DFT results

compound; space group; functional; mean atomic volume [Å3/atom]
Sc8N7; Fm-3m; r2SCAN; 12
ordered BeGe0.5Si0.5N2; I-4; r2SCAN; 9
AuO32Ti15; P-1; r2SCAN; 11
BaHNaO; F-43m; r2SCAN+rVV10; 18
In3KO12Ta3W; R-3m; r2SCAN; 15
Ga5InPt6; P-62m; r2SCAN; 17
Bi2Na; P-421m; r2SCAN+rVV10; 34
BaLaPt4; F-43m; r2SCAN; 21